At the r2SCAN level, Ga3CuPd4Ba2 (P-4m2) shows a mean net atomic charge of Ba from Bader analysis of 1.27 e, a mean net atomic charge of Pd from Bader analysis of -0.78 e, a mean net atomic charge of Cu from Bader analysis of -0.05 e and a mean net atomic charge of Ga from Bader analysis of 0.21 e.
At the r2SCAN level, Ir3Ti2Zr3 (P63/mcm) shows a mean net atomic charge of Zr from Bader analysis of 1.39 e, a mean net atomic charge of Ti from Bader analysis of 1.34 e and a mean net atomic charge of Ir from Bader analysis of -2.28 e.
At the r2SCAN level, AlHf3 (P63/mmc) shows a mean net atomic charge of Hf from Bader analysis of 0.28 e and a mean net atomic charge of Al from Bader analysis of -0.83 e.
At the r2SCAN+rVV10 level, Rb2TlBr5 (I4mm) shows a mean net atomic charge of Rb from Bader analysis of 0.88 e, a mean net atomic charge of Tl from Bader analysis of 1.08 e and a mean net atomic charge of Br from Bader analysis of -0.57 e.
At the r2SCAN+U level, Mn3O6H2 (C2/m) shows a mean net atomic charge of Mn from Bader analysis of 1.92 e, a mean net atomic charge of O from Bader analysis of -1.17 e and a mean net atomic charge of H from Bader analysis of 0.63 e.
At the r2SCAN level, Cu3SiSe2S2 (C2) shows a mean net atomic charge of Cu from Bader analysis of 0.53 e, a mean net atomic charge of Si from Bader analysis of 2.33 e, a mean net atomic charge of Se from Bader analysis of -0.87 e and a mean net atomic charge of S from Bader analysis of -1.09 e.
According to r2SCAN, pyrochlore La2Hf2O7 (Fd-3m) has a mean net atomic charge of La from Bader analysis of 2.17 e, a mean net atomic charge of Hf from Bader analysis of 2.72 e and a mean net atomic charge of O from Bader analysis of -1.40 e.
According to r2SCAN+rVV10, CsAg2IrCl8 (P-1) has a mean net atomic charge of Cs from Bader analysis of 0.88 e, a mean net atomic charge of Ag from Bader analysis of 0.76 e, a mean net atomic charge of Ir from Bader analysis of 1.19 e and a mean net atomic charge of Cl from Bader analysis of -0.45 e.
At the r2SCAN level, Pt6PdCo5 (Cmmm) shows a mean net atomic charge of Co from Bader analysis of 0.62 e, a mean net atomic charge of Pd from Bader analysis of -0.02 e and a mean net atomic charge of Pt from Bader analysis of -0.51 e.
According to r2SCAN, W3As4 (C2/m) has a mean net atomic charge of W from Bader analysis of 0.79 e and a mean net atomic charge of As from Bader analysis of -0.59 e.
At the r2SCAN+U+rVV10 level, FeH10C8O12 (P-1) shows a mean net atomic charge of Fe from Bader analysis of 1.59 e, a mean net atomic charge of H from Bader analysis of 0.65 e, a mean net atomic charge of C from Bader analysis of 0.88 e and a mean net atomic charge of O from Bader analysis of -1.26 e.
At the r2SCAN+rVV10 level, Bi2Sn3Sb6 (R-3m) shows a mean net atomic charge of Sn from Bader analysis of 0.37 e, a mean net atomic charge of Bi from Bader analysis of 0.04 e and a mean net atomic charge of Sb from Bader analysis of -0.20 e.
At the r2SCAN+rVV10 level, La2NF2 (P-3m1) shows a mean net atomic charge of La from Bader analysis of 1.80 e, a mean net atomic charge of N from Bader analysis of -1.90 e and a mean net atomic charge of F from Bader analysis of -0.85 e.
According to r2SCAN+rVV10, K2TeSe4 (C2/m) has a mean net atomic charge of K from Bader analysis of 0.81 e, a mean net atomic charge of Te from Bader analysis of 0.33 e and a mean net atomic charge of Se from Bader analysis of -0.49 e.
At the r2SCAN level, Ru2MoV3 (P4/mmm) shows a mean net atomic charge of V from Bader analysis of 0.97 e, a mean net atomic charge of Mo from Bader analysis of -0.58 e and a mean net atomic charge of Ru from Bader analysis of -1.16 e.
At the r2SCAN+U level, InCeBaBr6 (P-31c) shows a mean net atomic charge of Ba from Bader analysis of 1.58 e, a mean net atomic charge of Ce from Bader analysis of 1.99 e, a mean net atomic charge of In from Bader analysis of 0.79 e and a mean net atomic charge of Br from Bader analysis of -0.73 e.
At the r2SCAN level, YPt2Zn5 (Immm) shows a mean net atomic charge of Y from Bader analysis of 1.81 e, a mean net atomic charge of Pt from Bader analysis of -1.41 e and a mean net atomic charge of Zn from Bader analysis of 0.20 e.
At the r2SCAN level, Ag5F (Cmmm) shows a mean net atomic charge of Ag from Bader analysis of 0.15 e and a mean net atomic charge of F from Bader analysis of -0.76 e.
According to r2SCAN, Ga12AgY3 (P4/mmm) has a mean net atomic charge of Y from Bader analysis of 1.51 e, a mean net atomic charge of Ag from Bader analysis of -0.24 e and a mean net atomic charge of Ga from Bader analysis of -0.36 e.
At the r2SCAN level, ZrCu2TeSeS (C2/m) shows a mean net atomic charge of Cu from Bader analysis of 0.26 e, a mean net atomic charge of Zr from Bader analysis of 1.94 e, a mean net atomic charge of Te from Bader analysis of -0.45 e, a mean net atomic charge of Se from Bader analysis of -0.97 e and a mean net atomic charge of S from Bader analysis of -1.04 e.
At the r2SCAN level, Mn17Y2C2 (P1) shows a mean net atomic charge of Y from Bader analysis of 1.72 e, a mean net atomic charge of Mn from Bader analysis of -0.01 e and a mean net atomic charge of C from Bader analysis of -1.65 e.
According to r2SCAN, Au4ScY3 (P4/mmm) has a mean net atomic charge of Y from Bader analysis of 1.73 e, a mean net atomic charge of Sc from Bader analysis of 1.65 e and a mean net atomic charge of Au from Bader analysis of -1.71 e.
According to r2SCAN, Al4PtRuY2 (Amm2) has a mean net atomic charge of Y from Bader analysis of 1.67 e, a mean net atomic charge of Ru from Bader analysis of -3.81 e, a mean net atomic charge of Pt from Bader analysis of -3.90 e and a mean net atomic charge of Al from Bader analysis of 1.10 e.
At the r2SCAN level, AlMg14Si (P-6m2) shows a mean net atomic charge of Al from Bader analysis of -3.55 e and a mean net atomic charge of Si from Bader analysis of -2.90 e.
At the r2SCAN level, Pt4FeNb (C2/m) shows a mean net atomic charge of Nb from Bader analysis of 1.61 e, a mean net atomic charge of Fe from Bader analysis of 0.77 e and a mean net atomic charge of Pt from Bader analysis of -0.59 e.
According to r2SCAN, Sr3Pd2Al2 (Pbcm) has a mean net atomic charge of Sr from Bader analysis of 1.27 e, a mean net atomic charge of Pd from Bader analysis of -1.93 e and a mean net atomic charge of Al from Bader analysis of 0.03 e.
According to r2SCAN, AlCuPdNi (I-4m2) has a mean net atomic charge of Ni from Bader analysis of -0.53 e, a mean net atomic charge of Pd from Bader analysis of -1.28 e, a mean net atomic charge of Cu from Bader analysis of -0.05 e and a mean net atomic charge of Al from Bader analysis of 1.85 e.
At the r2SCAN level, Au2AgPd3 (Cmmm) shows a mean net atomic charge of Pd from Bader analysis of 0.01 e, a mean net atomic charge of Ag from Bader analysis of 0.18 e and a mean net atomic charge of Au from Bader analysis of -0.10 e.
At the r2SCAN+U level, MnGeF6 (Fm-3m) shows a mean net atomic charge of Mn from Bader analysis of 1.73 e, a mean net atomic charge of Ge from Bader analysis of 2.84 e and a mean net atomic charge of F from Bader analysis of -0.76 e.
At the r2SCAN level, Ir6CrMo (P4/mmm) shows a mean net atomic charge of Mo from Bader analysis of 1.23 e, a mean net atomic charge of Cr from Bader analysis of 1.15 e and a mean net atomic charge of Ir from Bader analysis of -0.40 e.
According to r2SCAN+rVV10, MgCaCs2As2 (P-4m2) has a mean net atomic charge of Cs from Bader analysis of 0.68 e, a mean net atomic charge of Ca from Bader analysis of 1.36 e, a mean net atomic charge of Mg from Bader analysis of 1.52 e and a mean net atomic charge of As from Bader analysis of -2.12 e.
At the r2SCAN level, RbGdW2O8 (C2/c) shows a mean net atomic charge of Rb from Bader analysis of 0.88 e, a mean net atomic charge of Gd from Bader analysis of 2.27 e, a mean net atomic charge of W from Bader analysis of 3.08 e and a mean net atomic charge of O from Bader analysis of -1.16 e.